Computed values

crystal & space group & system & functional & remark & result & experiment \\
\hline
α-cristobalite GeO$_2$ & - & $\mathrm{V_{O}}^{×}$ defect, supercell size: 24 atoms, chemical potential limit: Ge-rich & DFT (PBEsol) & - & defect formation energy 0.55 eV & - \\
intermetallic YSc$_3$Cu$_4$ & P4/mmm & $\mathrm{Ta_{Sc}}$ defect (site 3 of 3), 1/12 substitution & optPBE-vdW & doubtful: the average over energy may be far from the value at the Fermi level itself, and can even change the other way & density of states within about 0.4 eV of the Fermi energy 0.874 states/eV per atom & - \\
intermetallic YTi$_2$Ru$_3$(110) & P4/mmm & 6.6 Å thick layer & DFT (r2SCAN) & - & surface energy 2.17 J/m² & - \\
K2Rh2Se3S & Cm & - & hybrid DFT (HSE06) & - & ρ$_{calc}$ 5.167 g/cc; avg. NN distance r$_{NN}$ 2.650 Å; unit cell dimension a 15.83 Å; b-axis length 3.772 Å; c-axis lattice parameter 6.530 Å; β angle of the conventional unit cell 114.3 ° & - \\
Ti$_2$Sn$_3$Se$_{10}$ (titanium tin selenide) & C2/m & - & rVV10 & - & density of states within about 0.4 eV of the Fermi energy 0.430 states/eV per atom & - \\
Al$_2$C$_8$HfTa$_4$Zr & P1 & - & DFT (PBEsol) & - & formation energy from the elements -0.49 eV atom⁻¹ & - \\
intermetallic Ir$_2$Al$_3$ & P-3m1 & $\mathrm{V_{Al}}^{×}$ defect (6-fold site), calculated in a cell of 45 atoms & OFR2 & - & density of states within about 0.4 eV of the Fermi energy 0.481 states/eV per atom & - \\
TiO & P-62m & Zn substituting for Ti (6-fold site), 1 in 18 & BEEF-vdW & - & density of states within about 0.4 eV of the Fermi energy 0.216 states/eV per atom & - \\
stannite Cu2CdSnS4 & I-42m & Er substituting for Sn, 1 in 4 & HISS & - & calculated largest eigenvalue gap in the neighborhood of the Fermi level 1.658 eV; calculated ε(lowest unoccupied) − ε(highest occupied) 0.000 eV & undoped Cu2CdSnS4 (I-42m): optical gap 1.37 eV \\
Pd5Ag2 & C2/c & (001) surface, 7.1 Å film & rev-vdW-DF2 & doubtful: it includes the strain energy of another functional's geometry & surface energy 1.76 J/m² & - \\
Cs2NaMnH6 & P-3m1 & - & LDA+SOC & - & net magnetic moment μ 0.20 Bohr magnetons per atom & - \\
intermetallic Rh$_4$NiZn & C2/m & - & DFT (r2SCAN) & - & formation energy from the elements -0.07 eV atom⁻¹ & - \\
rhombohedral InSe & - & $\mathrm{Ni_{In}}$ defect (site 2 of 2), 1/14 substitution & PET-OMat-S (machine-learned potential) & doubtful: it includes the strain energy of another functional's geometry & substitution energy 1.78 eV & - \\
Ta2NbMoC3 & R3m & Zr substituting for Ta (3-fold site), 1 in 8 & hybrid DFT (HSE06) & - & density of states within about 0.4 eV of the Fermi energy 0.320 states/eV per atom & - \\
GeO$_4$Zr(110) & I4$_1$/amd & 11.9 Å thick layer & hybrid DFT (HSE06) & - & calculated band gap E$_g$ 5.51 eV & - \\
VNi2Al & P4/mmm & - & DFT (r2SCAN) & - & density of states within about 0.4 eV of the Fermi energy 0.865 states/eV per atom & - \\
L12-ordered CoPt$_3$ & - & $\mathrm{Hf_{Co}}$ defect, 1/8 substitution & r2SCAN+rVV10 & doubtful: it includes the strain energy of another functional's geometry & substitution energy -3.76 eV & - \\
intermetallic MoCu$_2$Ru$_2$Ni$_3$ & Pmm2 & - & PET-OMat-S (machine-learned potential) & - & V/N 12.5 Å³/atom & - \\
CaTi2WO8 & C2/m & (100) surface, 10.5 Å film & hybrid DFT (HSE06) & - & calculated smallest direct gap 3.369 eV & - \\
MoN (molybdenum nitride) & P3m1 & $\mathrm{Br_{N}}$ defect, 1/18 substitution & r2SCAN+SOC & doubtful: it includes the strain energy of another functional's geometry & substitution energy 6.32 eV & - \\
Cs2NbCl4I2 & I4/mmm & (100) surface, 15.4 Å film & optB88-vdW & doubtful & work function 4.51 eV & - \\
H$_2$K$_2$SSe & P-1 & - & DFT (r2SCAN) & - & directionally averaged hole effective mass (harmonic mean) 1.033 m₀; median energy of optical transitions 8.335 eV & - \\
CS$_3$Sc$_4$ & Cmmm & - & DFT (LDA) & - & density of states within about 0.4 eV of the Fermi energy 0.338 states/eV per atom & - \\
Gd$_2$Ge$_2$O$_7$ & P1 & - & DFT (r2SCAN) & - & calculated largest eigenvalue gap in the neighborhood of the Fermi level 4.306 eV; calculated ε(lowest unoccupied) − ε(highest occupied) 4.306 eV & - \\
Mg7InSn2 & I4/mmm & - & DFT (r2SCAN) & - & unit cell dimension a 4.816 Å; c-axis lattice parameter 21.00 Å & - \\
Nb$_3$Si$_2$ (niobium silicide) & P4/mbm & - & OFR2 & - & density of states within about 0.2 eV of the Fermi energy 0.639 states/eV per atom & - \\
intermetallic Mn$_2$Bi$_3$(0001) & R-3c & 8.7 Å thick layer & DFT (PBEsol) & - & work function 3.92 eV & - \\
Ta2Mn & I4/mmm & (001) surface, 4.8 Å film & HSE03 & - & calculated band gap E$_g$ 0.00 eV & - \\
Ga2Te5 & I4/m & Ta substituting for Ga, 1 in 8 & DSH & - & calculated ε(lowest unoccupied) − ε(highest occupied) 0.690 eV; net magnetic moment of the simulation cell (spin only) 2 μB; largest local spin magnetic moment μ$_{spin}$ 1.301 μB & - \\
CaGa$_4$O$_7$ (calcium gallium oxide) & C2/c & - & DFT (r2SCAN) & - & unit cell dimension a 13.11 Å; b-axis length 9.120 Å; c-axis lattice parameter 5.617 Å & - \\
WP$_4$ (tungsten phosphide) & C2/c & (001) surface, 8.1 Å thick layer & rMS-RPBEl & - & work function 4.83 eV & - \\
LaScAgGa & F-43m & neutral Sc-on-La antisite, 32-atom cell, from the pure elements & r2SCAN+SOC & - & defect formation energy -0.20 eV & - \\